DFT results

Ge₂S₅Sc₂ (space group No. 164) was studied in r²SCAN+rVV10, where its hole mass (harmonic mean over directions) equals 0.392 m_e.